Simulation summary

hydrogen abstraction from N2H4* by hfac* yielding NH2NH* and Hhfac* on the (100) face of rhodium, Hhfac: hexafluoroacetylacetone (enol), hfac: hexafluoroacetylacetonate
functional: optB88-vdW//rev-vdW-DF2
remark: the same calculation in rev-vdW-DF2 missed its lab check; a lower minimum lies just before the saddle
reaction barrier referenced to the separately adsorbed reactants: 0.12 eV

the reaction cyclo[CCCH2CH2CH(O)CCH2CH]* + O* → cyclo[CCCH2CH2CH(O)CCHCH]* + OH* on Ir(100)
functional: r2SCAN+rVV10//rev-vdW-DF2
remark: the same calculation in rev-vdW-DF2 missed its lab check
reaction barrier referenced to the separately adsorbed reactants: 1.09 eV